Computed values

According to r²SCAN+rVV10, Ag2GeSbSe4 (space group Pmn21) has a resistivity × MFP, worst axis of 22.5 ×10⁻¹⁶ Ω m².
According to r2SCAN meta-GGA, Mn2Si (space group Pnma) has a resistivity × MFP, worst axis of 26.9 ×10⁻¹⁶ Ω m² and a spin polarization of the current of 1 %.
At the r2SCAN meta-GGA level, MgAg3Ga3 (space group R-3) shows a resistivity × MFP, worst axis of 20.0 ×10⁻¹⁶ Ω m².
According to r2SCAN meta-GGA, Y3IrO (space group Cmcm) has a resistivity × MFP, worst axis of 72.4 ×10⁻¹⁶ Ω m².